DFT results

Task: estimate the PBEsol result for the (111) face of Ti2ReAl (Fm-3m, No. 225).
Answer: work function 4.14 eV